DFT results

Task: estimate the HSE06 result for KMoO3(IO3) (P21/c).
Answer: theoretical least direct gap 4.35 eV, theoretical band gap with spin-orbit coupling 4.33 eV and theoretical least direct gap with spin-orbit coupling 4.33 eV

Q: What does r2SCAN+rVV10 give for TlInI2 (Amm2)?
A: The electron density of states mass is 0.43 m_e, the effective density of conduction states at 300 K is 7.2e+18 per cm³, the distance to the next conduction band is 0.73 eV, the hole mass is 0.58 m_e, the hole density of states mass is 0.88 m_e and the effective density of valence states at 300 K is 2.1e+19 per cm³.

Q: What does r²SCAN give for Pt3Sb2 (Ibam)?
A: The interband ε2 (0.5 eV) is 49, the interband ε2 (0.75 eV) is 45, the interband ε2 (1 eV) is 40, the interband ε2 (1.25 eV) is 36, the interband ε2 (1.5 eV) is 33 and the interband ε2 (2 eV) is 19.

Q: What does r²SCAN give for BaPd4Si4 (I4/m)?
A: The mean Bader basin volume (Ba) is 26.5 Å³, the mean Bader basin volume (Pd) is 21.0 Å³ and the mean Bader basin volume (Si) is 13.5 Å³.